{"compound": "Ge₄SeS₃", "space_group": "No. 2", "system": "Naᵢ center, atomically ordered alloy", "method": "r2SCAN+rVV10", "remark": "the guest may have taken a host atom's site; this charge state isn't settled", "Q_Bader(Na), q = -1 [e]": 0.84}